When ordered Mg$_{0.2}$Cd$_{0.8}$O (I4/m, #87) (under uniaxial strain of +1% in the [100] direction) is calculated with MACE-MPA-0 (machine-learned potential), the E$_{strain}$ is 0.451 meV atom⁻¹ and the uniaxial stress σ (positive in tension) is 1.105 GPa.

When Eu4Sb2O (I4/mmm) (+1.6% biaxial strain in the (001) plane) is calculated with SevenNet-l3i5 (machine-learned potential), the E$_{strain}$ is 3.762 meV atom⁻¹ and the ⟨σ$_∥$⟩ (tension positive) is 1.274 GPa.

When TiPt$_5$P (titanium platinum phosphide) (P4/mmm, #123) (under biaxial strain of +3% in the (001) plane) is calculated with r2SCAN meta-GGA (remark: doubtful), the E$_{strain}$ is 25.24 meV atom⁻¹.

When Ti (P6/mmm) (+1% uniaxial strain along [0001]) is calculated with MEAM (force field), the E$_{strain}$ is 0.457 meV atom⁻¹ and the uniaxial stress σ (positive in tension) is 1.125 GPa.

We ran MACE-MPA-0 (machine-learned potential) on InBPSb (P3m1, #156) (under uniaxial strain of -2.4% in the [1$\bar{1}$00] direction) and found that its E$_{strain}$ is 3.251 meV atom⁻¹ and its uniaxial stress σ (positive in tension) is -1.954 GPa.

We ran r2SCAN meta-GGA on HfO (hafnium oxide) (P$\bar{6}$2m, #189) (-3% strain along the [11$\bar{2}$0] axis, no transverse cell relaxation) and found that its E$_{strain}$ is 14.45 meV atom⁻¹ and its uniaxial stress σ (positive in tension) is -12.71 GPa.

When Sr$_4$Zr$_3$O$_{10}$ (strontium zirconium oxide) (I4/mmm, #139) (under uniaxial strain of -1% in the [110] direction) is calculated with GGA-PBEsol, the E$_{strain}$ is 0.936 meV atom⁻¹ and the uniaxial stress σ (positive in tension) is -1.900 GPa.

When TiV$_3$C$_3$ (titanium vanadium carbide) (R3m, #160) (under biaxial strain of +1.5% in the (0001) plane) is calculated with GFN1-xTB (tight binding), the E$_{strain}$ is 5.003 meV atom⁻¹ and the ⟨σ$_∥$⟩ (tension positive) is 3.422 GPa.

When Cs$_2$Hg$_2$Te$_3$ (cesium mercury telluride) (C2/m, #12) ([100], [010] shear strain component = +1.5%) is calculated with PET-OMat-S (machine-learned potential), the E$_{strain}$ is 0.189 meV atom⁻¹ and the shear stress τ is 0.091 GPa.

When the Fe-Al compound FeAl (Pm$\bar{3}$m, #221) (under uniaxial strain of -1% in the [110] direction) is calculated with SevenNet-l3i5 (machine-learned potential), the E$_{strain}$ is 1.035 meV atom⁻¹ and the uniaxial stress σ (positive in tension) is -2.805 GPa.

We ran SevenNet-0 (machine-learned potential) on Mg$_2$ZrTiO$_6$ (magnesium zirconium titanium oxide) (R3, #146) (under biaxial strain of +3% in the (11$\bar{2}$0) plane) and found that its E$_{strain}$ is 15.47 meV atom⁻¹ and its ⟨σ$_∥$⟩ (tension positive) is 7.035 GPa.

When anti-ReO3 Cu$_3$N (under biaxial strain of -1.6% in the (110) plane) is calculated with r2SCAN+D3(BJ)-ATM, the E$_{strain}$ is 3.967 meV atom⁻¹ and the ⟨σ$_∥$⟩ (tension positive) is -3.004 GPa.

When Cd$_6$Zn$_2$Se$_5$Te$_3$ (P3m1, #156) ([0001], [1$\bar{1}$00] shear strain component = +1.5%) is calculated with GGA-PBEsol, the E$_{strain}$ is 0.243 meV atom⁻¹ and the shear stress τ is 0.193 GPa.

When Ga$_4$SnSb$_2$Te (Fmm2, #42) (+2.4% equibiaxial strain in (001), other strain components zero) is calculated with r2SCAN+D3(BJ), the E$_{strain}$ is 10.69 meV atom⁻¹ and the ⟨σ$_∥$⟩ (tension positive) is 2.355 GPa.

When Co2Ni3Pd3 (P2/m) (+2% uniaxial strain along [010]) is calculated with EAM (force field), the E$_{strain}$ is 1.938 meV atom⁻¹ and the uniaxial stress σ (positive in tension) is 2.334 GPa.

When the Pt-Ni compound Pt$_7$Ni (Fm$\bar{3}$m, #225) (under uniaxial strain of -3% in the [111] direction) is calculated with r2SCAN meta-GGA (remark: doubtful), the E$_{strain}$ is 11.47 meV atom⁻¹ and the uniaxial stress σ (positive in tension) is -7.349 GPa.

When La$_2$Mo$_2$C$_3$ (lanthanum molybdenum carbide) (C2/m, #12) (+3% equibiaxial strain in (100), other strain components zero) is calculated with optB88-vdW, the E$_{strain}$ is 23.59 meV atom⁻¹ and the ⟨σ$_∥$⟩ (tension positive) is 6.767 GPa.

We ran LDA+SOC on Mg$_6$SnSiNF (F$\bar{4}$3m, #216) (-2.4% strain along the [111] axis, no transverse cell relaxation) and found that its E$_{strain}$ is 4.002 meV atom⁻¹ and its uniaxial stress σ (positive in tension) is -3.503 GPa.

We ran PET-MAD-S 1.6 (machine-learned potential) on the Hf-Zr-Co-Bi compound Hf$_3$Zr$_3$CoBi$_2$ (P$\bar{6}$2m, #189) (under biaxial strain of -1% in the (0001) plane) and found that its E$_{strain}$ is 2.582 meV atom⁻¹ and its ⟨σ$_∥$⟩ (tension positive) is -1.889 GPa.

When Sn$_3$Pb$_3$S$_2$Te$_4$ (Pm, #6) (+1% strain along the [100] axis, no transverse cell relaxation) is calculated with PET-OMat-S (machine-learned potential), the E$_{strain}$ is 0.494 meV atom⁻¹ and the uniaxial stress σ (positive in tension) is 0.502 GPa.

We ran MACE-MPA-0 (machine-learned potential) on paramontroseite VO$_2$ (-2.4% equibiaxial strain in (010), other strain components zero) (remark: doubtful: it relaxed to a cell whose proportions differ from the given one's by over 8%) and found that its E$_{strain}$ is 11.48 meV atom⁻¹ and its ⟨σ$_∥$⟩ (tension positive) is -6.658 GPa.

We ran GGA-PBEsol on Ag2HgSnSTe3 (Cm) (+0.8% biaxial strain in the (010) plane) and found that its E$_{strain}$ is 0.789 meV atom⁻¹ and its ⟨σ$_∥$⟩ (tension positive) is 0.531 GPa.

We ran PET-OMat-S (machine-learned potential) on Cr$_6$InSi (chromium indium silicide) (Pm$\bar{3}$, #200) (under biaxial strain of -1% in the (001) plane) and found that its E$_{strain}$ is 2.872 meV atom⁻¹ and its ⟨σ$_∥$⟩ (tension positive) is -3.688 GPa.

When ordered In$_{0.5}$Ga$_{0.5}$N (R3m, #160) ([11$\bar{2}$0], [1$\bar{1}$00] shear strain component = +2.4%) is calculated with GGA-PBEsol, the E$_{strain}$ is 1.943 meV atom⁻¹ and the shear stress τ is 1.939 GPa.